{"formula": "C3Pb", "sg": "P-4m2, no. 115", "case": "at the lattice parameters of GeC3", "xc": "GGA-PBE", "mean distance to the nearest neighbour [Å]": 1.695, "mean distance from the Pb site to its 4 nearest neighbours [Å]": 2.044}
{"formula": "InO3Sc", "sg": "R32, no. 155", "case": "+2% biaxial strain in (0001), no Poisson relaxation", "xc": "r²SCAN", "mean distance to the nearest neighbour [Å]": 2.136, "shortest distance from O to its first shell of neighbours [Å]": 2.113, "longest distance from O to its first shell of neighbours [Å]": 2.299}
{"formula": "CaC2-type BaO2", "case": "uniaxially strained by +3% along [110], zero transverse strain", "xc": "GGA-PBEsol", "mean distance to the nearest neighbour [Å]": 1.878, "shortest distance from Ba to its first shell of neighbours [Å]": 2.669, "longest distance from Ba to its first shell of neighbours [Å]": 2.869}
{"formula": "GeI2LaLu", "case": "2D slab", "xc": "GGA-PBEsol", "mean distance to the nearest neighbour [Å]": 3.009, "height between the outermost atoms [Å]": 7.153, "lattice constant a [Å]": 4.260, "mean distance from the Lu site to its 6 nearest neighbours [Å]": 2.976}
{"formula": "In4PSb3", "sg": "P3m1", "case": "+1.6% biaxial strain in the (0001) plane, other dimensions held", "xc": "GGA-PBEsol", "mean distance to the nearest neighbour [Å]": 2.743, "shortest distance from P to its first shell of neighbours [Å]": 2.576, "longest distance from P to its first shell of neighbours [Å]": 2.718}
{"formula": "SnMoSe4", "sg": "P-6m2", "case": "-3% biaxial strain in the (0001) plane, other dimensions held", "xc": "rev-vdW-DF2", "mean distance to the nearest neighbour [Å]": 2.640, "shortest distance from Sn to its first shell of neighbours [Å]": 2.720, "longest distance from Sn to its first shell of neighbours [Å]": 2.720}
{"formula": "Al2Cs2O3S", "sg": "R-3m, no. 166", "case": "+1.5% biaxial strain in (0001), no Poisson relaxation", "xc": "GGA-PBE", "mean distance to the nearest neighbour [Å]": 2.281, "shortest distance from S to its first shell of neighbours [Å]": 2.384, "longest distance from S to its first shell of neighbours [Å]": 2.384}
{"formula": "Se4TaW", "sg": "P-3m1, no. 164", "case": "uniaxially strained by +1.6% along [1-100], zero transverse strain", "xc": "PBE+D3(BJ)", "mean distance to the nearest neighbour [Å]": 2.567, "shortest distance from W to its first shell of neighbours [Å]": 2.551, "longest distance from W to its first shell of neighbours [Å]": 2.563}
{"formula": "MoS2Se2Ta", "sg": "P-6m2, no. 187", "case": "uniaxially strained by +3% along [1-100], zero transverse strain", "xc": "PBE+D3(BJ)", "mean distance to the nearest neighbour [Å]": 2.501, "shortest distance from Mo to its first shell of neighbours [Å]": 2.533, "longest distance from Mo to its first shell of neighbours [Å]": 2.552}
{"formula": "rhombohedral O3V2", "case": "+1.5% biaxial strain in (0001), no Poisson relaxation", "xc": "GGA-PBEsol", "mean distance to the nearest neighbour [Å]": 1.969, "shortest distance from O to its first shell of neighbours [Å]": 1.969, "longest distance from O to its first shell of neighbours [Å]": 2.031}
{"formula": "GeSe", "case": "2D slab, -1% equibiaxial in-plane strain", "xc": "GGA-PBE", "mean distance to the nearest neighbour [Å]": 2.545, "height between the outermost atoms [Å]": 2.637, "shortest distance from Se to its first shell of neighbours [Å]": 2.545, "longest distance from Se to its first shell of neighbours [Å]": 2.657}
{"formula": "Ge2HfO8Si", "sg": "Pm, no. 6", "case": "+1.6% biaxial strain in (001), no Poisson relaxation", "xc": "GGA-PBEsol", "mean distance to the nearest neighbour [Å]": 1.889, "shortest distance from Hf to its first shell of neighbours [Å]": 2.024, "longest distance from Hf to its first shell of neighbours [Å]": 2.127}
{"formula": "rock-salt InN", "sg": "Fm-3m", "case": "+1.6% uniaxial strain along [001], other dimensions held", "xc": "GGA-PBE", "mean distance to the nearest neighbour [Å]": 2.354, "shortest distance from In to its first shell of neighbours [Å]": 2.354, "longest distance from In to its first shell of neighbours [Å]": 2.392}
{"formula": "SiTi", "sg": "Cmmm, no. 65", "case": "+4.5% biaxial strain in (010), no Poisson relaxation", "xc": "GGA-PBEsol", "mean distance to the nearest neighbour [Å]": 2.743, "shortest distance from Ti to its first shell of neighbours [Å]": 2.743, "longest distance from Ti to its first shell of neighbours [Å]": 2.853}
{"formula": "rock-salt CdTe", "sg": "Fm-3m", "xc": "GGA-PBEsol", "remark": "doubtful", "mean distance to the nearest neighbour [Å]": 2.993}
{"formula": "O6PbSrZr2", "sg": "P4/mmm, no. 123", "case": "at the lattice parameters of SrCaZr2O6", "xc": "r²SCAN", "mean distance to the nearest neighbour [Å]": 2.233, "mean distance from the Pb site to its 12 nearest neighbours [Å]": 2.945}
{"formula": "F4InK", "sg": "I4/mcm, no. 140", "xc": "GGA-PBE", "remark": "doubtful", "mean distance to the nearest neighbour [Å]": 2.228, "mean distance from the In site to its 4 nearest neighbours [Å]": 2.139}
{"formula": "Au2CuIn", "sg": "Pmm2", "case": "on the lattice of Au2AgIn", "xc": "GGA-PBEsol", "mean distance to the nearest neighbour [Å]": 2.834, "mean distance from the Cu site to its 12 nearest neighbours [Å]": 2.955}
{"formula": "SSeW", "case": "2D slab", "xc": "GGA-PBEsol", "mean distance to the nearest neighbour [Å]": 2.443, "height between the outermost atoms [Å]": 3.243, "lattice constant a [Å]": 3.208, "mean distance from the W site to its 6 nearest neighbours [Å]": 2.463}
{"formula": "AgCr2CuS8Ti2", "sg": "Imm2, no. 44", "case": "uniaxially strained by +3% along [100], zero transverse strain", "xc": "r²SCAN", "mean distance to the nearest neighbour [Å]": 2.379, "shortest distance from Ag to its first shell of neighbours [Å]": 2.440, "longest distance from Ag to its first shell of neighbours [Å]": 2.449}
{"formula": "BiO6Pb2Ta", "sg": "P4/mmm, no. 123", "case": "at the lattice parameters of Ba2BiTaO6", "xc": "LDA", "mean distance to the nearest neighbour [Å]": 2.234, "mean distance from the Pb site to its 12 nearest neighbours [Å]": 3.008}
{"formula": "GeO4Si", "sg": "Cmmm, no. 65", "case": "+4.5% shear, axes [010] and [100]", "xc": "GGA-PBE", "mean distance to the nearest neighbour [Å]": 1.824, "shortest distance from Si to its first shell of neighbours [Å]": 1.809, "longest distance from Si to its first shell of neighbours [Å]": 1.823}
{"formula": "CuGe2O5Sn", "sg": "P3m1, no. 156", "case": "+1.5% biaxial strain in (0001), no Poisson relaxation", "xc": "rev-vdW-DF2", "mean distance to the nearest neighbour [Å]": 2.038, "shortest distance from O to its first shell of neighbours [Å]": 1.860, "longest distance from O to its first shell of neighbours [Å]": 2.130}
{"formula": "HfWO5", "sg": "Pm", "case": "+4.5% biaxial strain in the (100) plane, other dimensions held", "xc": "GGA-PBEsol", "mean distance to the nearest neighbour [Å]": 1.933, "shortest distance from W to its first shell of neighbours [Å]": 1.804, "longest distance from W to its first shell of neighbours [Å]": 2.051}